First-principles data

crystal & symmetry & theory & remark & net magnetic moment μ [μ_B/atom] \\
\hline
BaY$_{4}$Ge$_{3}$Si$_{2}$O$_{17}$ & P2$_{1}$/m & HSE & - & 0.0 \\
K$_{3}$La$_{2}$AsS$_{2}$ & R-3m & r²SCAN & - & 0.0 \\
Ca$_{4}$LaO$_{5}$ & I4/m & r²SCAN & - & 0.0 \\
SnTa$_{2}$O$_{6}$ & Pnma & r²SCAN & - & 0.0 \\
HgGa$_{2}$S$_{2}$ & P-6m2 & r²SCAN & - & 0.0 \\
Ba2Ta3Nb12O32 & R3 & r²SCAN & the magnetic order is undecided & 0.0 \\
SrRh$_{2}$Sb$_{2}$ & P4/nmm & r²SCAN & the magnetic order is undecided & 0.0 \\
TlBiO$_{2}$ & Cm & rev-vdW-DF2 & - & 0.0 \\
LiBe$_{5}$NOF$_{12}$ & Cm & HSE06+D3 & - & 0.0 \\
SrCaMn$_{2}$Bi$_{2}$H$_{2}$ & P4mm & HSE & - & 0.0 \\
ZnSc$_{2}$S$_{4}$ thiospinel & - & r²SCAN & - & 0.0 \\
(Se$_{4}$S$_{2}$)(Se$_{6}$)$_{2}$ & P-1 & r²SCAN & - & 0.0 \\
zinc-blende BP & F-43m & HSE & - & 0.0 \\
Pd2ZrIn & Fm-3m & r²SCAN & - & 0.0 \\
Ca$_{3}$N$_{2}$ (tricalcium dinitride) & Pbca & r²SCAN & - & 0.0 \\
Ba$_{3}$GaN$_{3}$ & R-3c & r²SCAN & - & 0.0 \\
ordered Mg$_{0.5}$Zn$_{0.5}$Cl$_{2}$ & P2/m & r²SCAN & - & 0.0 \\
Ge$_{5}$S$_{6}$ & F-43m & r²SCAN & - & 0.0 \\
KMgPO4 & Pna21 & r²SCAN & - & 0.0 \\
Sr2MgTeO6 & R-3 & r²SCAN & - & 0.0 \\
LaRu3B2 & P6/mmm & r²SCAN & - & 0.0 \\
BaPdSc$_{4}$O$_{4}$(OH)$_{8}$ & P-1 & r²SCAN+rVV10 & - & 0.0 \\
NaFeNb$_{2}$O$_{6}$ & P4$_{2}$/nmc & r²SCAN & - & 0.4 \\
YGaSe$_{3}$ & R3m & r²SCAN+rVV10 & - & 0.0 \\
WO$_{3}$ (tungstic oxide) & Pcc2 & HSEsol & - & 0.0 \\
NiPd$_{3}$Si$_{4}$ & P2$_{1}$/m & r²SCAN & - & 0.0 \\
Cd2In3 & I-43d & r²SCAN & - & 0.0 \\
GdCuO$_{2}$ & R-3m & r²SCAN & - & 0.0 \\
Li$_{5}$Ag$_{4}$Sb$_{3}$ & P31m & r²SCAN & - & 0.0 \\
ordered Mg$_{0.75}$Hg$_{0.25}$Sb$_{2}$ & C222 & r²SCAN+rVV10 & - & 0.0 \\
Ca$_{4}$GaSe$_{3}$ & Cmcm & r²SCAN & - & 0.0 \\
Hg$_{3}$SeS$_{2}$ & Pnma & r²SCAN+rVV10 & - & 0.0 \\